Crystal & Symmetry & Case & Method & Remark & γ$_{surf}$ [J/m2] \\
\hline
NdTlTe$_2$(0001) surface & R$\bar{3}$m & - & r2SCAN+rVV10 & - & 0.31 \\
ilmenite BiAgO$_3$(0001) surface & - & - & r2SCAN+rVV10 & - & 0.44 \\
RuCo$_4$La(201) surface & Cmmm & - & r²SCAN & - & 1.80 \\
SiNBr & Pbca & (100) surface & r2SCAN+rVV10 & - & 0.13 \\
ordered KHg$_{0.5}$Zn$_{0.5}$H$_2$(110) surface & I$\bar{4}$2m & - & r²SCAN & perhaps lowered by a distortion & 0.15 \\
GaIrMn(11$\bar{2}$0) surface & P6$_3$/mmc & - & r²SCAN & - & 1.70 \\
ordered Hg$_{0.5}$Zn$_{0.5}$SnSb$_2$(121) surface & I$\bar{4}$ & - & r2SCAN+rVV10 & - & 0.55 \\
ordered Sr$_{0.375}$Ca$_{0.625}$MnO$_3$(011) surface & Pm & - & r²SCAN & may be polar & 1.54 \\
Pt$_3$Fe$_5$(213) surface & I4/mmm & - & r²SCAN & - & 2.11 \\
Ba$_2$Hg$_6$ScCr$_3$Os$_4$O$_{24}$ & #148 & (01-12) surface & r2SCAN+rVV10 & may be polar & 1.32 \\
TcO$_2$(101) surface & P4$_2$/mnm & - & r²SCAN & - & 1.77 \\
Pb1 Rb2 Sn1(201) surface & C2/c & - & r2SCAN+rVV10 & - & 0.26 \\
ZnCoMn$_2$(110) surface & P4$_2$/mnm & - & r²SCAN & - & 2.05 \\
Cd$_4$Hg$_3$Te$_6$I$_2$(110) surface & Cm & - & r2SCAN+rVV10 & - & 0.27 \\
V2SiO4 & Imma & (120) surface & r2SCAN+U & - & 1.57 \\
HgKAs(11$\bar{2}$2) surface & P6$_3$/mmc & - & r2SCAN+rVV10 & perhaps lowered by a distortion & 0.50 \\